Simulation summary

Q: What does r²SCAN give for an O atom (bonded to 1 Ga and 2 Zn; 3.08 Å from the defect) at an O vacancy holding one H (charge +1; as H on metal; the missing O was bonded to 2 In and 1 Zn; nearest metals In at 1.9 Å, In at 2.2 Å, Zn at 3.0 Å, Ga at 3.2 Å and In at 3.7 Å) in amorphous 3:1:1 indium-gallium-zinc oxide (remark: not checked against measurements; a learned potential made the glass; includes a lasting rearrangement of the glass; without the cell's charged background, about 0.2 eV higher per unit of positive charge; with the core hole its sign may differ)?
A: The initial-state O 1s binding-energy shift (relative to its element's mean in the defect-free film) is 0.11 eV and the initial-state O 1s binding-energy shift (relative to the same atom without the defect) is 0.23 eV.

Task: estimate the PBEsol + Landauer transport result for Al substituting for Cu at the (101)[010] symmetric tilt grain boundary in θ-CuAl₂ (4.34 solute atoms per nm²) (remark: the same calculation in r2SCAN missed its lab check on pure metals' clean boundaries; a lower structure of the clean boundary exists; the solute hardly binds there; the solute's site lies off the boundary plane; the solute changed the boundary's structure; may not be converged).
Answer: specific resistance added to the clean boundary's 0.131 fΩ m², specific resistance 0.768 fΩ m², mean electron reflection probability 43.7 % and Landauer conductance per area 0.5692 ×10¹⁵ S/m²